First-principles data

| Crystal | Symmetry | Case | Theory | Remark | Computed electronic band gap [eV] |
|---|---|---|---|---|---|
| AgIn2SbTe2 | Cmc21 | (110) surface, 13.7 Å film | HSE | - | 0.96 |
| Ca3Sn2PbHg3O6Cl6 | Cm | - | HSE | - | 3.19 |
| In2Al3PAs4 | Cm | (010) surface, 8.2 Å film | HSE | - | 1.87 |
| SnTe2 | Pa-3 | (110) surface, 7.9 Å film | HSE | doubtful: the cells may differ in a second way, such as a distortion that only some of them made, so their differences needn't come from the stated change | 0.29 |
| Bi4Sb2Se9 | C2/m | - | BLYP+D3 | - | 0.54 |
| ordered Al0.6In0.4As0.4Sb0.6 | Cm | - | evGW0@r²SCAN | - | 1.43 |
| Ba3SnCl2 | - | slab cut parallel to the (010) plane, thickness ≈ 10 Å, indices referred to the ordered cell, Ca substituted for the outermost Ba | r²SCAN | - | 0.28 |
| K2Sb2STe2Se | P1 | - | HSE | - | 1.63 |
| Co2SnGe | P21/c | (001) surface, 8.1 Å film | HSE | - | 0.00 |
| Ba2HgO3 | C2/c | - | HSE | - | 2.57 |
| ordered Hg0.2Zn0.8S0.2Te0.8 | Imm2 | (100) slab, film thickness 6.4 Å | HSE | - | 2.40 |
| YSc3Al2N6 | Pm | - | HSE | - | 1.97 |